| Formula | Space group | Case | Theory | Remark | Result |
|---|---|---|---|---|---|
| wurtzite AlN | P63mc | Hf on Al's site next to Zr on Al's site, charge 0, spin 1, about Cs symmetry, nucleus: Al with 4 N at 1.82 to 1.90 Å, 3.22 Å from the atom with the most spin, mean of 2 alike | r2SCAN on HSE06 geometries | the ground state is unsure | e²qQ/h of ²⁷Al 2.89 MHz; net unpaired spin inside the atomic Voronoi polyhedron 0.014 electrons |
| α-GaN | - | Cd–Mg complex (CdGa–MgGa), charge 0, spin 1, about Cs symmetry, nucleus: N with 3 Ga at 1.95 to 1.96 Å and 1 Cd at 2.21 Å, 3.61 Å from the atom with the most spin | r2SCAN on HSE06 geometries | - | ¹⁴N NQCC 1.34 MHz; net unpaired spin inside the atomic Voronoi polyhedron 0.292 electrons |